Computed values

[transition-state theory with Eckart tunneling on PW6B95-D3(BJ)//ωB97X-D3(BJ)] gas-phase abstraction Ru(cymene)(tmm) + OH → Ru(cyclo[C(CH(CH2)(CH3))CHCHC(CH3)CHCH])(tmm) + H2O, cymene: p-cymene, tmm: trimethylenemethane (remark: not checked against measurements): log10 rate constant (cm3 molecule-1 s-1, 100 °C, high-P limit) = -12.1, log10 rate constant (cm3 molecule-1 s-1, 200 °C, high-P limit) = -12.4, log10 rate constant (cm3 molecule-1 s-1, 300 °C, high-P limit) = -12.6, log10 rate constant (cm3 molecule-1 s-1, 400 °C, high-P limit) = -12.7
[transition-state theory with Eckart tunneling on CCSD(T)//ωB97X-D3(BJ)] addition reaction MoOCl3 + H2 → MoH(OH)Cl3 in the gas phase (remark: not checked against measurements; may be far slower at low pressure; its basis overbinds saddles with such heavy atoms, so the barrier is probably too low): log10 rate constant (cm3 molecule-1 s-1, 100 °C, high-P limit) = -35.8, log10 rate constant (cm3 molecule-1 s-1, 200 °C, high-P limit) = -31.0, log10 rate constant (cm3 molecule-1 s-1, 300 °C, high-P limit) = -27.9, log10 rate constant (cm3 molecule-1 s-1, 400 °C, high-P limit) = -25.6
[transition-state theory with Eckart tunneling on ωB97M-V//ωB97X-D3(BJ)] gas-phase abstraction CuI + H → Cu + HI (remark: not checked against measurements; in ωB97M-V at 300 °C it's limited by collisions, so only an upper bound; overstated, as the saddle lies below the reactants; the pair may be trapped as a complex): log10 rate constant (cm3 molecule-1 s-1, 100 °C, high-P limit) = -8.7, log10 rate constant (cm3 molecule-1 s-1, 200 °C, high-P limit) = -8.6, log10 rate constant (cm3 molecule-1 s-1, 300 °C, high-P limit) = -8.6, log10 rate constant (cm3 molecule-1 s-1, 400 °C, high-P limit) = -8.7
[transition-state theory with Eckart tunneling on PBE0-D3(BJ)//ωB97X-D3(BJ)] the gas-phase abstraction Ir(MeCp)(chd) + OH → Ir(cyclo[C(CH2)CHCHCHCH])(chd) + H2O, chd: 1,3-cyclohexadiene (remark: not checked against measurements): log10 rate constant (cm3 molecule-1 s-1, 100 °C, high-P limit) = -10.5, log10 rate constant (cm3 molecule-1 s-1, 200 °C, high-P limit) = -11.0, log10 rate constant (cm3 molecule-1 s-1, 300 °C, high-P limit) = -11.3, log10 rate constant (cm3 molecule-1 s-1, 400 °C, high-P limit) = -11.5
[transition-state theory with Eckart tunneling on ωB97M-V//ωB97X-D3(BJ)] gas-phase proton-transfer reaction SiH(CH3)3 + CH3OH → SiH(CH3)2(OCH3) + CH4 (remark: this method missed its lab check on rates): log10 rate constant (cm3 molecule-1 s-1, 100 °C, high-P limit) = -38.1, log10 rate constant (cm3 molecule-1 s-1, 200 °C, high-P limit) = -33.1, log10 rate constant (cm3 molecule-1 s-1, 300 °C, high-P limit) = -29.8, log10 rate constant (cm3 molecule-1 s-1, 400 °C, high-P limit) = -27.4
[transition-state theory with Eckart tunneling on PBE0-D3(BJ)//ωB97X-D3(BJ)] SiH2I2 + Al(CH3)3 → SiHI2CH3 + AlH(CH3)2 (gas-phase ligand exchange) (remark: not checked against measurements): log10 rate constant (cm3 molecule-1 s-1, 100 °C, high-P limit) = -22.7, log10 rate constant (cm3 molecule-1 s-1, 200 °C, high-P limit) = -21.2, log10 rate constant (cm3 molecule-1 s-1, 300 °C, high-P limit) = -20.2, log10 rate constant (cm3 molecule-1 s-1, 400 °C, high-P limit) = -19.4
[transition-state theory with Eckart tunneling on ωB97M-V//ωB97X-D3(BJ)] the gas-phase protolysis WO2Cl2 + HCOOH → WO2(HCOO)Cl + HCl (remark: this method missed its lab check on rates; a lower saddle may exist): log10 rate constant (cm3 molecule-1 s-1, 100 °C, high-P limit) = -18.4, log10 rate constant (cm3 molecule-1 s-1, 200 °C, high-P limit) = -17.5, log10 rate constant (cm3 molecule-1 s-1, 300 °C, high-P limit) = -16.9, log10 rate constant (cm3 molecule-1 s-1, 400 °C, high-P limit) = -16.4
[transition-state theory with Eckart tunneling on PW6B95-D3(BJ)//ωB97X-D3(BJ)] gas-phase protolysis Ir(MeCp)(chd) + HCOOH → Ir(HCOO)(chd) + MeCpH, MeCpH: 1-methylcyclopentadiene, chd: 1,3-cyclohexadiene (remark: the same calculation in ωB97M-V missed its lab check on rates): log10 rate constant (cm3 molecule-1 s-1, 100 °C, high-P limit) = -34.4, log10 rate constant (cm3 molecule-1 s-1, 200 °C, high-P limit) = -30.4, log10 rate constant (cm3 molecule-1 s-1, 300 °C, high-P limit) = -27.7, log10 rate constant (cm3 molecule-1 s-1, 400 °C, high-P limit) = -25.8
[transition-state theory with Eckart tunneling on PBE0-D3(BJ)//ωB97X-D3(BJ)] gas-phase insertion pathway from MoOCl3 + SiCl2 to MoO(SiCl3)Cl2 (remark: the same calculation in ωB97M-V missed its lab check on rates; in ωB97M-V at 300 °C it's limited by collisions, so only an upper bound; overstated, as the saddle lies below the reactants; may be far slower at low pressure): log10 rate constant (cm3 molecule-1 s-1, 100 °C, high-P limit) = -9.6, log10 rate constant (cm3 molecule-1 s-1, 200 °C, high-P limit) = -9.5, log10 rate constant (cm3 molecule-1 s-1, 300 °C, high-P limit) = -9.5, log10 rate constant (cm3 molecule-1 s-1, 400 °C, high-P limit) = -9.4
[transition-state theory with Eckart tunneling on PBE0-D3(BJ)//ωB97X-D3(BJ) (ωB97X-V for some structures)] WF6 + Al(CH3)2Cl → WClF5 + Al(CH3)2F (gas-phase ligand exchange) (remark: not checked against measurements): log10 rate constant (cm3 molecule-1 s-1, 100 °C, high-P limit) = -19.1, log10 rate constant (cm3 molecule-1 s-1, 200 °C, high-P limit) = -18.1, log10 rate constant (cm3 molecule-1 s-1, 300 °C, high-P limit) = -17.5, log10 rate constant (cm3 molecule-1 s-1, 400 °C, high-P limit) = -17.0
[transition-state theory with Eckart tunneling on PBE0-D3(BJ)//ωB97X-D3(BJ)] gas-phase ligand exchange Nb((CH3)3CN)(N(CH3)2)3 + BH3 → NbH((CH3)3CN)(N(CH3)2)2 + BH2N(CH3)2 (remark: not checked against measurements; in ωB97M-V at 300 °C it's limited by collisions, so only an upper bound; overstated, as the saddle lies below the reactants; a second search found a slower path, over a saddle): log10 rate constant (cm3 molecule-1 s-1, 100 °C, high-P limit) = -9.2, log10 rate constant (cm3 molecule-1 s-1, 200 °C, high-P limit) = -9.2, log10 rate constant (cm3 molecule-1 s-1, 300 °C, high-P limit) = -9.1, log10 rate constant (cm3 molecule-1 s-1, 400 °C, high-P limit) = -9.1
[transition-state theory with Eckart tunneling on ωB97M-V//ωB97X-D3(BJ)] the gas-phase abstraction RuF5 + H → RuF4 + HF (remark: not checked against measurements; overstated, as the saddle lies below the reactants): log10 rate constant (cm3 molecule-1 s-1, 100 °C, high-P limit) = -8.7, log10 rate constant (cm3 molecule-1 s-1, 200 °C, high-P limit) = -8.8, log10 rate constant (cm3 molecule-1 s-1, 300 °C, high-P limit) = -9.0, log10 rate constant (cm3 molecule-1 s-1, 400 °C, high-P limit) = -9.2